GGA-PBEsol gives the (010) surface of YScInN3 (Imm2) (7.0 Å film) an EA of 2.77 eV.
HSE06@PBE gives neutral antisite S on the Te sublattice (S_Te) (site 1 of 3) in a sheet of ordered Sb2S1.5Te1.5 (20-site supercell) (remark: doubtful) an EA of 4.03 eV.
r2SCAN meta-GGA gives the (100) surface of HgSO4 (Pmn21) (9.8 Å film) an EA of 6.01 eV.
GGA-PBEsol predicts that the GeSi2 (11-20) surface (P3m1) (7.9 Å layer with hydrogen surface passivation) has an EA of 3.39 eV.
GGA-PBE gives the (11-20) surface of BaSnF6 (R-3) (11.4 Å film) an EA of 4.13 eV.
PBEsol+D3 predicts that a slab cut parallel to the (11-20) plane of B2NP (with a thickness of about 7 Å, orientation given in the ordered crystal's own axes) has an EA of 4.85 eV.
DFT-LDA predicts that the (10-10) surface of Pb2SnSeTe2 (P-3m1) (11.8 Å film) has an EA of 4.31 eV.
HSE06@PBE predicts that the t-HfO2 (100) surface (7.1 Å thin film) has an EA of 1.45 eV. When HfO2 (phase not stated) is measured, the electron affinity is 2.5 eV.